First-principles data

GaZnHf4 (P4/mcc), Cd_Ga, 1 out of 4 / HSE / substitution energy: 2.0 eV
NiCo5Se8 (I-4m2) / TASK / density of states within about 0.4 eV of the Fermi level: 0.602 states/eV per atom
ordered Ga0.625Al0.375P0.75As0.25 (Cm), Si_P (site 4 of 6), 1 out of 12 / r²SCAN+D3(BJ)-ATM / substitution energy: 2.0 eV
Mg3NbCo8 (P3m1), Cu substituting for Mg (next to 12 Co, 3 Mg and 1 Nb), 1 in 9 / GGA-PBEsol / density of states within about 0.4 eV of the Fermi level: 1.167 states/eV per atom / spin polarisation near the Fermi level: -39.16 % / net spin moment of the cell: 24.38 μB / largest spin moment on one atom: 1.341 μB
(11-20) ULi2N2 surface (P-3m1), film thickness 3.4 Å / HSE (remark: doubtful: it includes the strain energy of another functional's geometry) / surface energy: 1.0 J/m²
ordered In0.25Ga0.75P0.5As0.5 (P3m1), v_As^0 (next to 4 Ga), 32-atom supercell / B3PW91 (remark: doubtful) / net spin moment of the cell: 0.500 μB / largest spin moment on one atom: 0.056 μB
Mg2SrN2 (P4mm), Cu_Mg, 25% Cu doping / mBJ / net spin moment of the cell: 1 μB / largest spin moment on one atom: 0.454 μB
TaAg (Pm-3m) / SCAN / volume: 17 Å³ per atom
Ni4W (C2/m) / GGA-PBEsol / net magnetic moment: 0.3 μB per atom
Al4Co3 (C2/m) / r²SCAN+rVV10 / density of states within about 0.4 eV of the Fermi level: 0.667 states/eV per atom
Sb3Se4, 2D sheet / GGA-PBEsol (remark: doubtful) / density of states within about 0.4 eV of the Fermi level: 0.372 states/eV per atom
GaCuCl2I2 (P1) / DD-r²SCANH / calculated widest gap near the Fermi level: 4.962 eV / calculated gap between filled and empty levels: 4.962 eV